Formula; System; Functional; Hirshfeld charge on the Co atom [e]; Hirshfeld charge on the acetylacetonato ligand [e]; Hirshfeld charge on the butadiene ligand [e]; Hirshfeld spin population on the Co atom; Hirshfeld spin population on the acetylacetonato ligand; Hirshfeld spin population on the butadiene ligand
gaseous Co(acac)(C4H6); name: (acetylacetonato)(butadiene)cobalt; ωB97X-D3(BJ); 0.24; -0.24; 0.01; 2.06; 0.10; -0.16